According to r²SCAN, the (110) face of ordered CoIn0.2Al0.8 [#123] (8.0 Å thin film) has a work function of 4.8 eV.

At the r2SCAN+D3(BJ) level, a Ca atom occupying a Sc lattice site in 2H-CuScO2 (substitution level 1/8) shows a net spin moment of the cell of 1 μB and a largest spin moment on one atom of 0.126 μB.

According to HSE06, the (010) face of calcium manganese bismuth oxide (Ca2MnBiO6) [#12] (5.6 Å thin film) (remark: not the ground state) has a largest spin moment on one atom of 1.956 μB.

According to r²SCAN, intermetallic TiVRhGa [#216] has a largest spin moment on one atom of 2.422 μB.

According to LDA, the (001) face of intermetallic Mg2YGa4 [#15] (8.7 Å thin film) has a work function of 4.1 eV.

According to PBEsol, a neutral Rh vacancy in intermetallic Sc3Rh2Al [#123] (simulation box of 24 atoms) has a density of states within about 0.4 eV of the Fermi level of 0.605 states/eV per atom.

According to vdW-DF3-opt2, a Sr atom occupying a Ba lattice site in barium gold aluminum germanide (Ba2Au4AlGe3) [#115] (25% Sr-doped) has a density of states within about 0.4 eV of the Fermi level of 0.441 states/eV per atom.

According to r²SCAN, intermetallic MgSc2In [#12] has a lattice constant a of 6.478 Å, a lattice constant b of 6.474 Å, a lattice constant c of 4.279 Å, a density of 4.239 g/cm³, a mean distance to the nearest neighbour of 3.133 Å and a mean distance from Mg to its 12 nearest neighbours of 3.168 Å.

At the HISS level, a sheet of V2CdCl6 [C2/m] (1 layer) (remark: not the ground state) shows an electron affinity of 2.7 eV.

According to HISS, a neutral Au vacancy (next to 2 Ag and 6 In) in intermetallic Au2AgIn2 [#59] (simulation box of 30 atoms) has a density of states within about 0.4 eV of the Fermi level of 0.292 states/eV per atom.

According to r2SCAN+SOC, the (11-20) face of SnCdAsSb [#160] (6.7 Å thin film) has a density of states within about 0.2 eV of the Fermi level of 0.253 states/eV per atom.

According to r2SCAN+D3(BJ)+SOC, a P atom occupying a Te lattice site in copper mercury gallium telluride (CuHg2GaTe4) [#121] (substitution level 1/16) (remark: doubtful: it includes the strain energy of another functional's geometry) has a substitution energy of 0.5 eV.